{"formula": "gaseous SiHFBr2", "case": "name: dibromofluorosilane", "xc": "B2GP-PLYP-D3(BJ)//ωB97X-D3(BJ)", "vertical IP [eV]": 11.01, "adiabatic ionization potential [eV]": 10.56}
{"formula": "gaseous SeCl(NHMe)⁺", "case": "doublet, cation of: chloro(methylamido)selenium", "xc": "ωB97X-D3(BJ)", "zero-point energy [eV]": 1.514, "harmonic wavenumber of the lowest-frequency vibration [1/cm]": 73, "maximum harmonic vibrational wavenumber [1/cm]": 3566}
{"formula": "Ge", "case": "Cr substitutional, M_tot = 2 μ_B at q = 0, M_tot = 3 μ_B at q = -1", "xc": "DD-r2SCAN", "remark": "may be a broken-symmetry spin state; the carrier changes its orbital on the way; from an extrapolated curve; such barriers missed their lab check, and real ones can be far lower", "Eb,n (classical, CC diagram, q = 0 before capture) [eV]": 0.11, "classical barrier to hole trapping by the defect in charge state -1, from configuration-coordinate curves [eV]": 0.15}
{"formula": "4H-SiC", "case": "B-for-C substitution adjacent to the H interstitial, 4H polytype, charge -1, spin 1/2, on the quasi-cubic site of C, about Cs symmetry, nucleus: H with 1 B at 1.31 Å and 2 Si at 1.68 to 1.70 Å, part of the defect and with the most spin", "xc": "DD-PBE0 on HSE06 geometries", "remark": "this charge is never the stable one", "¹H Fermi contact coupling [MHz]": 152, "electron–nuclear dipolar coupling A_dip of ¹H (A∥ = A_iso + 2A_dip) [MHz]": 6.59, "atomic spin population (Voronoi partitioning) [electrons]": 0.150}
{"formula": "Pt (111), bare", "case": "reaction Mo(PhEt)2 → C16H19Mo* + H* (by C-H scission; Mo(PhEt)2 = bis(ethylbenzene)molybdenum), 1.07 nm² supercell", "xc": "RPBE//r2SCAN+rVV10", "remark": "not checked against measurements; a structure isn't fully relaxed; its electronic state is in doubt", "energy of the adsorbed products relative to the separated reactants, with surface annealing [eV]": 0.97}
{"formula": "first-order saddle point on the gas-phase ligand-exchange pathway from HfF₄ + SiH₂Cl₂ to HfHF₃ + SiHCl₂F", "case": "step 1 of the 2-step path with 2S+1 = 1", "xc": "ωB97X-D3(BJ)", "distance between the Si and F atoms that become bonded in the reaction [Å]": 1.76, "silicon-fluorine bond order from Mayer analysis for the bond that the reaction forms": 0.74}
{"formula": "the reaction cyclo[CH2CH2CH2CH2CH2]* → cyclo[CH2CH2CH2CH2CH]* + H* on Co(0001)", "xc": "harmonic transition-state theory on RPBE//rev-vdW-DF2", "remark": "the reactant is unbound in this method, so this means little", "log10 of the forward rate constant in s⁻¹ at 200 °C": 1.2, "log10 of the forward rate constant in s⁻¹ at 300 °C": 3.1, "log10 of the forward rate constant in s⁻¹ at 400 °C": 4.5}
{"formula": "pristine (1̄11) facet of m-HfO₂", "case": "one impact of a neutral 25 eV Ar atom, normal impact, in-plane distance from the aim point 0.80 Å for O (depth 1.2 Å) and 1.59 Å for Hf (depth 1.2 Å), sample at 0 K, depths referenced to the topmost host atom, negative outward", "xc": "r2SCAN molecular dynamics", "remark": "one trajectory, not a mean", "slab kinetic energy at 1.2 fs [eV]": 0.00, "slab kinetic energy at 7.1 fs [eV]": 0.00, "slab kinetic energy at 13 fs [eV]": 0.00, "slab kinetic energy at 19 fs [eV]": 0.03, "slab kinetic energy at 25.3 fs [eV]": 0.88, "slab kinetic energy at 33.5 fs [eV]": 7.20}
{"formula": "gaseous (allyl)(cyclopentadienyl)palladium (PdCp(allyl))", "case": "Pd atom (bonded to 8 C), in the isolated-molecule limit", "xc": "r2SCAN on r2SCAN+rVV10 geometries", "net Bader charge of the palladium atom in the ground state [e]": 0.36, "net Bader charge of the core-ionized palladium atom, core-hole charge included [e]": 0.55}
{"formula": "scission of HCHO* into HCO* and H* on Si-terminated MnP-type RhSi(011) (cell axes ordered b < a < c)", "xc": "RPBE//rev-vdW-DF2", "forward activation barrier from the adsorbed reactant [eV]": 0.96, "transition-state energy relative to the gas-phase reactant [eV]": 0.00}
{"formula": "Ta", "sg": "Im3̄m", "case": "Mg substitutional", "xc": "PBEsol + defect scattering theory", "dilute-limit defect resistivity per at.% [μΩ cm per at.%]": 4.99}
{"formula": "fluorine-functionalized amorphous SiO₂ at a coverage of 4.1 F/nm²", "case": "reaction F* + HfCp(NMe2)3 → NMe2* + Hf(C5H5)F(NMe2)2 (HfCp(NMe2)3 = (cyclopentadienyl)tris(dimethylamido)hafnium), 1.45 nm² supercell", "xc": "r2SCAN+rVV10", "remark": "one patch of a glass that a learned potential made; the slab has a lower form", "length of the new N-Si bond in the product [Å]": 1.68}
{"formula": "Co substituting for Si at the Σ11 (113)[1-10] symmetric tilt grain boundary in fluorite CoSi2", "case": "2.13 solute atoms per nm²", "xc": "r²SCAN", "remark": "the functionals differ on the solute's moment", "magnetic moment of the Co solute [Bohr magnetons]": 0.68}
{"formula": "surface-fluorinated β-Ga₂O₃(010), 11.6 F nm⁻²", "case": "reaction Ga* + 3 F* + 2 Sn(acac)2(g) → Ga vacancy + GaF(acac)2(g) + 2 SnF(acac)(g) at a top Ga atom (originally bonded to 3 F and 2 O), 1.37 nm² surface cell", "xc": "rev-vdW-DF2//r2SCAN+rVV10", "remark": "r2SCAN+rVV10 missed its lab check on which materials etch; the surface is metastable, as it has a lower form", "overall reaction energy per removed atom [eV]": 2.62}
{"formula": "the gas-phase dissociative ionization e⁻ + As(CF3)2 → As(CF3)⁺ (rearranged) + CF3 + 2 e⁻", "xc": "B2GP-PLYP-D3(BJ)//ωB97X-D3(BJ)", "remark": "not checked against measurements", "reaction threshold energy from thermochemistry at 0 K [eV]": 10.99}
{"formula": "InGaZnO₄ in a low-density amorphous state at 5.24 g/cm³", "case": "O atom (bonded to 1 Ga and 2 Zn; 3.44 Å from the defect) at an O vacancy (charge +2; the missing O was bonded to 1 In, 1 Ga and 1 Zn; nearest metals Ga at 2.1 Å, In at 2.4 Å, Zn at 2.4 Å, Zn at 2.8 Å and In at 3.2 Å)", "xc": "r²SCAN", "remark": "not checked against measurements; a learned potential made the glass; without the cell's charged background, about 0.2 eV higher per unit of positive charge; with the core hole its sign may differ", "O 1s binding energy shift without final-state effects, relative to the O average in the defect-free film [eV]": -0.31, "defect-induced initial-state shift in the O 1s binding energy of the same atom [eV]": -0.14}